Computed values

Calculations on tetragonal GaAlP2 (space group P-4m2) (ε_[100] = +1.5%, uniaxial) with PBEsol yield a lowest q = 0 optical phonon frequency ν_opt (minus sign if imaginary) of 117.8 cm⁻¹ and a direction-averaged optical dielectric constant of 9.507.

Calculations on tetragonal Ca2ZrSnO6 (space group P4/mmm) with MACE-MPA-0 (machine-learned potential) yield an elastic constant C44 of 60.43 GPa.

Calculations on Cd2HgZnSe4 (space group Cm) with optB86b-vdW yield a theoretical energy band gap of 0.00 eV.

Calculations on cubic Mg2TlGa (space group F-43m) with r2SCAN yield an average volume per atom of 22.6 A^3/atom.

Calculations on a 2D form of HfSe2 with HSE06@PBE yield an E_vac − E_VBM of 6.03 eV.

With PBE, we obtain for trigonal La3C2I (space group P-3m1) an average volume per atom of 25.4 A^3/atom.

Calculations on trigonal HfPtS2Se2 (space group P-3m1) with rev-vdW-DF2 yield a mass per unit volume of 7.426 g/cm³, a mean nearest-neighbour distance of 2.536 Å, a lattice parameter along the a axis of 3.672 Å, a unit cell dimension c of 11.41 Å and an average nearest-neighbor distance at the 6-coordinate Hf site of 2.557 Å.

Calculations on monoclinic WMoSi4 (space group C2/m) (ε_[100] = -2%, uniaxial) with RPBE (remark: doubtful: the average over energy may be far from the value at the Fermi level itself, and can even change the other way) yield a D(E) averaged from about 0.2 eV below to about 0.2 eV above E_F of 0.078 states/eV per atom.

With PBEsol, we obtain for cubic antiperovskite Ba3NAs (ε_[111] = +1%, uniaxial) (remark: without LO-TO splitting) a maximum zone-center phonon frequency (no LO-TO splitting) of 119 cm⁻¹.

With PET-MAD-S 1.6 (machine-learned potential), we obtain for InGa2BN4 (space group P3m1) an average volume per atom of 11.0 A^3/atom.

With PBEsol, we obtain for orthorhombic In4AlP2Sb3 (space group Imm2) (biaxial ε_∥ = +0.5%, (001) plane) an average volume per atom of 29.7 A^3/atom.

With SevenNet-l3i5 (machine-learned potential), we obtain for monoclinic LuTiSi2O7 (space group C2/c) a modulus of rigidity (Hill average) of 44.94 GPa, an E_Hill of 122.7 GPa, a Hill-averaged Poisson ratio of 0.365, a polycrystalline longitudinal sound velocity of 6.568 km/s, an aggregate shear-wave velocity V_S of 3.028 km/s and a Debye characteristic temperature from elastic data of 443.1 K.

Calculations on Mn3Sn (space group P63/mmc) (+0.5% biaxial strain in the (0001) plane) with PBEsol yield a strain perpendicular to the (0001) plane of -0.279 %.

Calculations on W2MoGeSi5 (space group Cm) (+3% uniaxial strain along [001], other dimensions held) with optB88-vdW yield a D(E) averaged from about 0.2 eV below to about 0.2 eV above E_F of 0.136 states/eV per atom, an energy difference ΔE with respect to the unstrained lattice of 13.95 meV atom⁻¹ and a uniaxial stress (tension positive) of 10.16 GPa.

Calculations on rhombohedral SnGe7 (space group R3) (biaxial ε_∥ = +1.2%, (0001) plane) with PBE yield a D(E) averaged from about 0.2 eV below to about 0.2 eV above E_F of 0.264 states/eV per atom, an energy difference ΔE with respect to the unstrained lattice of 1.732 meV atom⁻¹ and a mean in-plane normal stress in the tension-positive convention of 1.040 GPa.

With PBE, we obtain for trigonal Ag2CuSn (space group P3m1) (P = 10 GPa) a volumetric strain of -9.687 %.

Calculations on NiIr (space group Fd-3m) with MS2 yield a spin polarization near the Fermi level of -13.14 % and a largest atomic spin magnetic moment of 0.846 Bohr magnetons.

Calculations on hexagonal MgZnSe2 (space group P63mc) with LDA yield a harmonic average of the effective mass of holes over crystal directions of 0.323 m0, a modulus of rigidity (Hill average) of 20.45 GPa, an E_Hill of 55.06 GPa, an elastic constant C11 of 89.62 GPa and an elastic constant C12 of 47.39 GPa.

With PBEsol, we obtain for TaNbP2 (space group Pm) an average volume per atom of 17.5 A^3/atom.

Calculations on monoclinic MoSnSe4 (space group P2/m) with LDA yield a D(E) averaged from about 0.2 eV below to about 0.2 eV above E_F of 0.553 states/eV per atom, a modulus of rigidity (Hill average) of 27.78 GPa and an E_Hill of 70.27 GPa.

Calculations on YNbO4 (space group P-4m2) (at 4 GPa) with revTPSS (remark: doubtful) yield a CBM effective mass of 0.58 m0.

Calculations on tetragonal VMoO5 (space group I4mm) with LDA yield a D(E) averaged from about 0.2 eV below to about 0.2 eV above E_F of 0.293 states/eV per atom.

With PBEsol, we obtain for SiGe (space group Cm) (-2.4% uniaxial strain along [010]) an energy difference ΔE with respect to the unstrained lattice of 5.821 meV atom⁻¹ and a uniaxial stress (tension positive) of -3.632 GPa.

With PW91, we obtain for trigonal Na2PtC2 (space group P-3m1) (remark: doubtful) a harmonic average of the effective mass of holes over crystal directions of 0.531 m0.